Computed values

[r2SCAN+rVV10//rev-vdW-DF2] MoCl4/Mo3Si(110) (Si-terminated) (remark: the same calculation in rev-vdW-DF2 missed its lab check): adsorption energy (negative if bound) = -2.98 eV, formation energy (against Mo(s), HCl(g) and H2(g)) = -3.81 eV
[transition-state theory on r2SCAN+rVV10] bare W(110), reaction Mo(NMe2)4 → Mo(NMe2)3* + NMe2* (Mo(NMe2)4 = tetrakis(dimethylamido)molybdenum), 1.13 nm² cell, gas at 10 Pa (remark: this method missed its lab check on sticking probabilities; a higher saddle may lie on the way; a lower, reacted state exists; other bonds change too; the adsorbed molecule has a nearly broken bond): Arrhenius activation energy of the reaction from the adsorbed state (250 °C) = 0.05 eV, log10 of the prefactor of the reaction from the adsorbed state in s⁻¹ (250 °C) = 13.0, log10 of the rate constant of the reaction from the adsorbed state in s⁻¹ (250 °C) = 12.5
[optB88-vdW//rev-vdW-DF2] ligand dissociation step Cu(acac)2* → Cu(acac)* + acac* over Cu(111), acac: acetylacetonate (remark: this method puts whole depositions too far uphill): reaction energy (each species adsorbed separately) = 0.02 eV
[PBE0-D3(BJ) on r2SCAN+rVV10 geometries] non-crystalline Ta2O5, one Ar atom (remark: not checked against measurements; a learned potential made the glass; in some cells one of the path's saddles is unconfirmed, so the barrier may be too low): barrier to permeation (highest point of the easiest path through the glass, relative to the free gas, median over 5 cells) = 3.33 eV, barrier to diffusion (highest point of the easiest path through the glass, relative to the lowest site, median over 5 cells) = 3.02 eV
[r²SCAN] amorphous phase of In-Ga-Zn-O with 1:1:4 cation stoichiometry, Ga atom (bonded to 4 O; 3.56 Å from the defect) at interstitial H (charge -1; as H on metal; nearest metals Zn at 1.7 Å, In at 1.9 Å, Zn at 2.5 Å, In at 2.9 Å and Zn at 3.2 Å) (remark: such values missed their lab check; a learned potential made the glass; usually not the lowest form at this charge): quadrupole coupling C_Q of ⁷¹Ga = 11.8 MHz, field-gradient asymmetry η = 0.73
[PBEsol on HSE06 geometries] alpha-Al2O3 (R-3c), phosphorus replacing aluminum (PAl), charge +1, spin 1/2, about C3 symmetry, nucleus: O with 4 Al at 1.85 to 2.00 Å, 4.15 Å from the atom with the most spin, mean of 3 alike (remark: this charge is never the stable one): isotropic ¹⁷O hyperfine coupling a = -5.05 MHz, axial ¹⁷O hyperfine coupling b (A∥ = a + 2b) = -0.63 MHz, quadrupole coupling eQVzz/h of ¹⁷O = 2.44 MHz, net spin on the atom (in its Voronoi cell) = 0.004 electrons
[HSE] interstitial H near the SiO2/4H-SiC interfaces on both polar faces, 0.6 Å into the amorphous SiO2 from interface 1, the Si face, (0001), of 4H-SiC against SiO2, bonded to 1 Si at charge +1, bonded to 1 Si at charge -1 (remark: one site in one model; this method missed its lab check): transition level above valence band of 4H-SiC (+1/0) = 1.38 eV, transition level below conduction band of 4H-SiC (+1/0) = 1.75 eV, transition level above valence band of amorphous SiO2 (+1/0) = 3.59 eV, transition level below conduction band of amorphous SiO2 (+1/0) = 3.88 eV, transition level above valence band of 4H-SiC (0/-1) = 2.25 eV, transition level below conduction band of 4H-SiC (0/-1) = 0.89 eV
[r2SCAN on r2SCAN+rVV10 geometries] bare (0001)-oriented ruthenium surface, N atom (bonded to 2 C and Si, and to Ru of the surface; one of 3 alike) of intact adsorbed SiH(NMe2)3, θ = 0.99 nm⁻² (remark: at best metastable, as a reacted form is lower): Bader charge of N (ground state) = -1.45 e, Bader charge of N (with the core hole, counting its charge) = -1.31 e, adsorbate's gain of Bader electrons with the core hole (which overstates the charge transfer) = 0.62
[ωB97X-D3(BJ)] gaseous LaCl3(NHMe2), name: trichloro(dimethylamine)lanthanum: Hirshfeld charge on the La atom = 0.75 e, Hirshfeld charge on each Cl atom = -0.35 e, Hirshfeld charge on the dimethylamine ligand = 0.31 e
[HSE06 ΔSCF on r2SCAN+rVV10 geometries] bare bixbyite In2O3(111), Cl atom (bonded to 3 In of the surface) of the adsorbed product of the step MoO2Cl2 → MoO2Cl* + Cl*, coverage 0.56 per nm² (remark: not checked against measurements; the product may have lower forms): core-level Cl 2p3/2 binding-energy shift (relative to Cl bonded to Mo in gaseous MoO2Cl2) = -2.04 eV
[PBE0-D3(BJ)] gas-phase reaction TaCl4(NHEt) → TaHCl4 + HN=CHMe (remark: not checked against measurements): reaction enthalpy at 298 K = 209.0 kJ/mol, reaction entropy at 298 K and 1 bar = 169 J/(mol K)
[ωB97M-V//ωB97X-D3(BJ)] gas-phase dissociation MgCl(NMe2)⁺ → Mg(NMe2)⁺ + Cl (remark: not checked against measurements; a ground state's spin is unsure): dissociation energy at 0 K = 4.17 eV